Simulation summary

r²SCAN+rVV10 gives CdS (P63/mmc, no. 194) a density of 5.03 g/cc and an atomisation energy per atom of 2.92 eV atom⁻¹. As measured, CdS (P63mc) has a cohesive energy of 538 kJ/mol, or 2.79 eV per atom (heats of formation). As measured, CdS (greenockite, hexagonal, P63mc) has a density of 4.82 g/cm³. DFT (PBEsol) predicts that rock salt ZrN (Fm-3m, no. 225) has a density of 7.41 g/cc, a decomposition energy ΔEd (compound minus competing phases) of -97 meV atom⁻¹ and an electronic density of states at the Fermi level N(EF) of 0.33 per eV per atom. When it is measured, the density is 7.32 g/cm³ (fcc). hybrid DFT (HSE06) predicts that Ca6La5InGa18O6S36 (P1) has a density of 3.75 g/cc. DFT (r2SCAN) predicts that Ta2GeB2 (Pmmn, no. 59) has a density of 12.70 g/cc, a decomposition energy ΔEd (compound minus competing phases) of 144 meV atom⁻¹, an atomisation energy per atom of 6.96 eV atom⁻¹ and an electronic density of states at the Fermi level N(EF) of 0.20 per eV per atom. r²SCAN+rVV10 gives Cd8Te7Se (F-43m, no. 216) a density of 5.74 g/cc, a decomposition energy ΔEd (compound minus competing phases) of 7 meV atom⁻¹ and an atomisation energy per atom of 2.45 eV atom⁻¹. r²SCAN+rVV10 predicts that RuCa2Cl6 (C2/m, no. 12) has a density of 2.98 g/cc, a decomposition energy ΔEd (compound minus competing phases) of 95 meV atom⁻¹ and an atomisation energy per atom of 4.11 eV atom⁻¹. r²SCANh gives In22Au2Ge9S44 (P-1, no. 2) a density of 4.71 g/cc and a decomposition energy ΔEd (compound minus competing phases) of 108 meV atom⁻¹. DFT (r2SCAN) gives TlRu2O6 (Fd-3m) a density of 6.62 g/cc, an atomisation energy per atom of 4.48 eV atom⁻¹ and an electronic density of states at the Fermi level N(EF) of 0.48 per eV per atom.